{"compound": "Cu (111), bare", "system": "reaction HfCp(NMe2)3 → Hf(C5H5)(NMe2)2* + NMe2* (HfCp(NMe2)3 = (cyclopentadienyl)tris(dimethylamido)hafnium) at a full inhibitor layer of 1,2,4-triazole (bound by triazole → C2H2N3* + ½ H2; 5.4 per nm²), 1.48 nm² periodic slab model", "method": "optB88-vdW//r²SCAN+rVV10", "remark": "not checked against measurements; the inhibitors move aside, over an unknown barrier", "reaction energy (from the separated reactants to the adsorbed products) [eV]": -0.94}